Calculated properties

crystal	case	functional	remark	result
the aqueous cleavage of the Zr-O bond of Zr(OH)3-OSi(OH)3 (a cluster model of a silicate of Zr) by H3PO4	3 further explicit waters, etchant at 1 mol/L, a path on which the metal first binds the new group	ωB97M-V/SMD//B3LYP-D4	this method missed its lab check; includes the metal's uptake of water; the metal may hold too few waters; forms with a further bridge, which can be much lower, were left out	electronic energy of the pre-reaction complex with respect to the separated reactants -155.5 kJ/mol; electronic energy of transition state 1 (zirconium–oxygen bond formation) referenced to the infinitely separated reactants -118.1 kJ/mol; electronic energy of the 1st intermediate (target bond intact, non-water ligand added to the metal) minus the sum of the electronic energies of the isolated reactants -174.0 kJ/mol; TS2 electronic energy (2 × H transfer, vs. free reactants) -128.4 kJ/mol; electronic energy of the second intermediate (bond intact, new non-water ligand on the metal) relative to separated reactants -134.6 kJ/mol; E_elec(TS3, Zr–O cleavage) − ΣE_elec(isolated reactants) -123.5 kJ/mol
Ga-P bond breaking by OH⁻(aq) in GaP modeled as a Ga(OH)₂(H₂O)-PH₂ cluster	4 further explicit waters, etchant at 1 mol/L, hydrolysis	ωB97M-V/SMD//B3LYP-D4	this method missed its lab check; includes the metal's uptake of water; the metal may hold too few waters	electronic energy of the pre-reaction complex with respect to the separated reactants -133.4 kJ/mol; electronic energy of the intermediate relative to the separated reactants (with the bond broken and no new group other than water on the metal) -47.0 kJ/mol; electronic energy of the hydrogen-transfer transition state (TS2) referenced to the infinitely separated reactants -41.9 kJ/mol; electronic energy ΔE of the product complex referenced to the free reactants -122.6 kJ/mol